Simulation summary

- K3Ag2AuAs2 in C2/m: HSE mass per unit volume 4.970 g cm⁻³, average nearest-neighbor distance ⟨dNN⟩ 2.889 angstrom, lattice constant a 10.70 angstrom, cell parameter along the b axis 6.015 angstrom, c lattice constant 8.030 angstrom, lattice angle β of the conventional cell 118.5 degrees